Computed values

Compound  Symmetry  System  Theory  Remark  Result
delafossite CoPtO2  -  applied [1-100]–[11-20] shear of +4.5%  PET-OMAD-S (machine-learned potential)  -  strain energy 7.114 meV per atom; τ 4.952 GPa
barium vanadium palladium oxide BaV2PdO8  P-3, #147  +1% equibiaxial strain in (11-20)  DFT (PBEsol)  -  strain energy 0.828 meV per atom; mean in-plane normal stress in the tension-positive convention 0.935 GPa
AlGa3P2As2  R3m, #160  +1% equibiaxial strain in (11-20)  DFT (PBEsol)  -  strain energy 2.187 meV per atom; mean in-plane normal stress in the tension-positive convention 1.619 GPa
γ′-gallium selenide  R-3m, #166  -4.5% equibiaxial strain in (0001)  PET-OMat-S+D3(BJ) (machine-learned potential)  -  strain energy 39.01 meV per atom; mean in-plane normal stress in the tension-positive convention -6.118 GPa
tetradymite-type Bi2Te2Se  R-3m, #166  applied [11-20]–[1-100] shear of +5.4%  PET-MAD-S 1.6+D3(BJ) (machine-learned potential)  -  strain energy 6.526 meV per atom; τ 1.182 GPa
Hg4SSeTe2  I-42m, #121  under uniaxial strain of +1.2% in the [110] direction  PET-OMat-S+D3(BJ) (machine-learned potential)  -  strain energy 0.497 meV per atom; stress along the uniaxial loading direction (positive for tension) 0.419 GPa
gallium aluminum nitride Ga3AlN4  P-43m, #215  under uniaxial strain of -0.8% in the [001] direction  MACE-MPA-0 (machine-learned potential)  -  strain energy 0.326 meV per atom; stress along the uniaxial loading direction (positive for tension) -1.120 GPa
Sc2AgAsSe2  I-4m2, #119  under uniaxial strain of +3% in the [100] direction  optB86b-vdW  -  strain energy 1.523 meV per atom; stress along the uniaxial loading direction (positive for tension) 0.555 GPa
AuC2N3  Cmcm, #63  -2.4% equibiaxial strain in (001)  rVV10  -  strain energy 2.223 meV per atom; mean in-plane normal stress in the tension-positive convention -1.135 GPa
zinc cadmium gallium oxide ZnCdGa4O8  C2/m, #12  applied [001]–[010] shear of +1.2%  GFN1-xTB (tight binding)  -  strain energy 0.110 meV per atom; τ 0.256 GPa
Cs5AgCl4  I4/mmm  +1.6% uniaxial strain along [001], other dimensions held  PET-MAD-S 1.6 (machine-learned potential)  -  strain energy 0.999 meV per atom; stress along the uniaxial loading direction (positive for tension) 0.431 GPa
sodium lithium rhodium chloride Na2LiRhCl6  R3, #146  under uniaxial strain of -0.8% in the [0001] direction  vdW-DF  -  strain energy 0.104 meV per atom; stress along the uniaxial loading direction (positive for tension) -0.169 GPa
cadmium zinc sulfide CdZn2S3  I-4m2, #119  +1.5% equibiaxial strain in (001)  PET-MAD-S 1.6 (machine-learned potential)  -  strain energy 2.081 meV per atom; mean in-plane normal stress in the tension-positive convention 1.026 GPa
In2Si2O7  C2/m  +2% uniaxial strain along [001], other dimensions held  r2SCAN meta-GGA  -  strain energy 3.593 meV per atom; stress along the uniaxial loading direction (positive for tension) 4.762 GPa
magnesium zinc sulfide MgZn3S4  P-43m, #215  -1.5% equibiaxial strain in (001)  SCAN  -  strain energy 3.503 meV per atom; mean in-plane normal stress in the tension-positive convention -1.697 GPa
magnesium bismuth oxide MgBi2O6  P42/mnm, #136  under uniaxial strain of +3% in the [001] direction, other dimensions fixed  DFT (PBEsol)  -  strain energy 9.400 meV per atom; stress along the uniaxial loading direction (positive for tension) 7.577 GPa
chromium molybdenum vanadium nitride Cr2MoVN4  P3m1, #156  (0001) biaxial strain, ε∥ = +2.4%, ε⊥ = 0  MACE-MPA-0 (machine-learned potential)  -  strain energy 20.67 meV per atom; mean in-plane normal stress in the tension-positive convention 14.50 GPa
Ga2Al2BAs5  R3m  +1.5% biaxial strain in the (10-10) plane, other dimensions held  GFN1-xTB (tight binding)  -  strain energy 4.838 meV per atom; mean in-plane normal stress in the tension-positive convention 2.381 GPa
Mg3ZnS3Se  R3m, #160  +1.5% equibiaxial strain in (11-20)  DFT (PBEsol)  -  strain energy 3.108 meV per atom; mean in-plane normal stress in the tension-positive convention 1.478 GPa
HfCaGeO5  C2/c, #15  +3% equibiaxial strain in (001)  DFT (PBEsol)  -  strain energy 14.27 meV per atom; mean in-plane normal stress in the tension-positive convention 5.529 GPa
delafossite silver aluminate  R-3m, #166  +0.8% equibiaxial strain in (10-10)  PET-OMAD-S (machine-learned potential)  -  strain energy 1.801 meV per atom; mean in-plane normal stress in the tension-positive convention 3.211 GPa
magnesium boron nitride  P4/mmm, #123  +2% equibiaxial strain in (001)  MACE-MPA-0 (machine-learned potential)  -  strain energy 5.249 meV per atom; mean in-plane normal stress in the tension-positive convention 3.785 GPa
Mo3WO12  Cm  +2.4% biaxial strain in the (001) plane  vdW-DF  -  strain energy 4.874 meV per atom; mean in-plane normal stress in the tension-positive convention 2.035 GPa
HgCd2S2Te  Imm2, #44  -1.5% equibiaxial strain in (010)  Stillinger-Weber (force field)  -  strain energy 3.833 meV per atom; mean in-plane normal stress in the tension-positive convention -1.512 GPa
B3As2Sb  I-4m2, #119  -1% equibiaxial strain in (001)  PET-OMAD-S (machine-learned potential)  -  strain energy 2.224 meV per atom; mean in-plane normal stress in the tension-positive convention -2.420 GPa
Ba2IrZnN  P4/mmm  +2% uniaxial strain along [110], other dimensions held  MACE-MPA-0 (machine-learned potential)  -  strain energy 1.362 meV per atom; stress along the uniaxial loading direction (positive for tension) 0.807 GPa
InB3N4  Cm, #8  +0.5% equibiaxial strain in (001)  r2SCAN meta-GGA  -  strain energy 0.631 meV per atom; mean in-plane normal stress in the tension-positive convention 2.678 GPa
strontium bismuth oxide SrBi2O6  P-31m, #162  +1.5% equibiaxial strain in (10-10)  r2SCAN meta-GGA  -  strain energy 2.721 meV per atom; mean in-plane normal stress in the tension-positive convention 1.793 GPa
yttrium bismuth oxide Y2BiO2  I4/mmm, #139  under uniaxial strain of +4.5% in the [100] direction  HISS  doubtful  strain energy 12.36 meV per atom
rubidium hexafluorotantalate  Fm-3m, #225  under uniaxial strain of -1% in the [001] direction  PET-OMat-S (machine-learned potential)  -  strain energy 0.305 meV per atom; stress along the uniaxial loading direction (positive for tension) -0.383 GPa
GeSi5N8  F-43m  +1.6% uniaxial strain along [111], other dimensions held  DFT (PBEsol)  -  strain energy 4.727 meV per atom; stress along the uniaxial loading direction (positive for tension) 10.95 GPa
HgCu2SiSeTe3  Cm, #8  under uniaxial strain of -3.6% in the [100] direction, other dimensions fixed  AM05  -  strain energy 9.900 meV per atom; stress along the uniaxial loading direction (positive for tension) -3.394 GPa